Formula; Space group; Case; Theory; Remark; Result
CH3C(O)2CHC(CH3)O* → acac* + O* on the Ru(10-15) surface; -; acac: acetylacetonate; rev-vdW-DF2; -; "C-O distance in the transition state (breaking bond) 1.90 Å; magnitude of the transition state's imaginary frequency (rigid slab) 292 cm-1; net Bader charge on the adsorbate in the transition state -1.49 e; zero-point correction to the forward barrier -0.07 eV"
reaction MoCl4(g) + 4/3 NH3(g) → Mo(s) + 2/3 N2(g) + 4 HCl(g); -; -; ωB97M-V with measured sublimation enthalpies; this method missed its lab check; reaction enthalpy at 298 K 0.20 eV
amorphous indium gallium zinc oxide with an atomic ratio of In:Ga:Zn = 3:1:1; -; "In atom (bonded to 6 O; 3.67 Å from the defect) at an O vacancy holding one H (charge -1; as H on metal; the missing O was bonded to 3 In and 1 Ga; nearest metals Ga at 1.7 Å, In at 2.4 Å, In at 2.6 Å, In at 2.9 Å and In at 3.4 Å)"; HSE06 on r²SCAN geometries; "such values missed their lab check, which had only other elements; a learned potential made the glass; it may ionize in a larger cell; metals trap two of the electrons, and in HSE06 such forms are almost never as stable as charge +1; includes a lasting rearrangement of the glass"; quadrupole coupling C_Q of ¹¹⁵In 163 MHz
the gas-phase dissociative electron attachment e⁻ + ReI3 → ReI2⁻ + I; -; -; CCSD(T)//ωB97X-D3(BJ); not checked against measurements; thermochemical threshold energy at 0 K -0.35 eV
V3PN; Cmcm; -; RPBE; not checked against measurements; "squared Drude plasma energy (along a) 14.2 eV²; squared Drude plasma energy (along b) 7.78 eV²; squared Drude plasma energy (along c) 16.9 eV²"
monoclinic (P21/c) ZrO2 with Lu on 12.5% of the cation sites and Ta on 12.5% of the cation sites; -; stress-free, one quasi-random Zr24Lu4Ta4O64 cell; DFT-LDA; -; "mean static permittivity (at fixed strain) 19.8; lowest principal static permittivity (at fixed strain) 15.9; middle principal static permittivity (at fixed strain) 20.7; highest principal static permittivity (at fixed strain) 22.7"
gaseous SnBr3I; -; name: tribromoiodotin; binary-encounter-Bethe (BEB) theory on Hartree-Fock orbitals with an ωB97M-V threshold; not checked against measurements; "total electron-impact ionization cross section at 12 eV 0.850 Å²; total electron-impact ionization cross section at 15 eV 4.26 Å²; total electron-impact ionization cross section at 20 eV 9.61 Å²; total electron-impact ionization cross section at 30 eV 15.7 Å²; total electron-impact ionization cross section at 50 eV 19.5 Å²; total electron-impact ionization cross section at 70 eV 19.5 Å²"
bulk solid phase of MgF2; P42/mnm; etch reaction MgF2(s) + 2 CH4(g) → Mg(CH3)2(g) + 2 HF(g); HSE06-D3(BJ)//r²SCAN+rVV10; only r2SCAN+rVV10 has a lab check's verdict; overall reaction energy per atom removed 8.25 eV